crystal & symmetry & case & theory & remark & result \\
\hline
LaCuAuSn$_2$ & I$\bar{4}$m2, #119 & - & vdW-DF3-opt1 & - & DOS near E$_F$ (about ±0.2 eV) 0.293 states/eV per atom \\
Fe$_2$NiSi & P4/mmm, #123 & - & LDA & - & DOS near E$_F$ (about ±0.2 eV) 0.792 states/eV per atom; avg. Fermi velocity v$_F$ 2.163 10⁵ m/s; spin polarization P close to the Fermi level -58.23 %; maximum atom-resolved spin moment 1.883 Bohr magnetons \\
Ir$_4$CoAl$_5$ & P4/mmm, #123 & (001)-plane biaxial strain: +2.4%, cell clamped out of plane & r2SCAN & - & DOS near E$_F$ (about ±0.2 eV) 0.185 states/eV per atom; spin polarization P close to the Fermi level 25.45 %; maximum atom-resolved spin moment 0.848 Bohr magnetons; ⟨σ$_∥$⟩ (tension positive) 11.87 GPa \\
RuCo$_6$Ni$_2$ & Immm, #71 & - & r2SCAN & doubtful: two programs disagree under PBEsol & DOS near E$_F$ (about ±0.2 eV) 0.995 states/eV per atom; spin polarization P close to the Fermi level -69.11 %; maximum atom-resolved spin moment 1.976 Bohr magnetons \\
Ti$_2$MoCo & Fm$\bar{3}$m, #225 & - & r2SCAN & - & DOS near E$_F$ (about ±0.2 eV) 0.948 states/eV per atom; avg. Fermi velocity v$_F$ 3.279 10⁵ m/s \\
V2Cr2Al5 & Immm & +2% biaxial strain in the (001) plane, other dimensions held & optPBE-vdW & - & DOS near E$_F$ (about ±0.2 eV) 0.754 states/eV per atom; spin polarization P close to the Fermi level -5.03 %; maximum atom-resolved spin moment 1.271 Bohr magnetons \\
La2CoNiCu2Si4 & P4mm & +3% biaxial strain in the (110) plane & LAK & doubtful & DOS near E$_F$ (about ±0.2 eV) 0.498 states/eV per atom \\
Ba$_2$NbO$_4$ & I4/mmm, #139 & - & HSEsol & - & DOS near E$_F$ (about ±0.2 eV) 0.266 states/eV per atom \\
Na$_2$LiFeH$_6$ & P$\bar{3}$m1, #164 & - & LDA & - & DOS near E$_F$ (about ±0.2 eV) 0.648 states/eV per atom; spin polarization P close to the Fermi level -100 %; maximum atom-resolved spin moment 1.013 Bohr magnetons \\
Mg2ZrAu2Ga2 & R-3m & - & LDA & - & DOS near E$_F$ (about ±0.2 eV) 0.422 states/eV per atom \\
CoAl2 & I4/mmm & on the lattice of RuAl2 & HSE06 & - & DOS near E$_F$ (about ±0.2 eV) 0.081 states/eV per atom; spin polarization P close to the Fermi level 100 %; maximum atom-resolved spin moment 1.355 Bohr magnetons \\
RhPtAgAl & F-43m & at 10 GPa & LDA & - & DOS near E$_F$ (about ±0.2 eV) 0.578 states/eV per atom; avg. Fermi velocity v$_F$ 4.424 10⁵ m/s \\
V$_3$Cr$_5$ & Cmmm, #65 & - & PBEsol & - & DOS near E$_F$ (about ±0.2 eV) 0.585 states/eV per atom \\
Ba$_2$PdNiSb$_2$ & P$\bar{6}$m2, #187 & (0001) plane strained biaxially by +2.4% & r2SCAN & - & DOS near E$_F$ (about ±0.2 eV) 0.727 states/eV per atom; spin polarization P close to the Fermi level -39.81 %; maximum atom-resolved spin moment 0.451 Bohr magnetons; strain energy 13.24 meV atom⁻¹; ⟨σ$_∥$⟩ (tension positive) 2.878 GPa \\
Fe$_6$BSi$_2$ & P$\bar{6}$2m, #189 & (0001)-plane biaxial strain: +3%, cell clamped out of plane & PBEsol & - & DOS near E$_F$ (about ±0.2 eV) 0.571 states/eV per atom; spin polarization P close to the Fermi level -38.92 %; maximum atom-resolved spin moment 2.223 Bohr magnetons; strain energy 29.52 meV atom⁻¹; ⟨σ$_∥$⟩ (tension positive) 14.06 GPa \\
Ge$_2$S$_2$SeTe & Pm, #6 & (100) plane strained biaxially by +1% & HSE06+D3(BJ) & - & DOS near E$_F$ (about ±0.2 eV) 0.202 states/eV per atom \\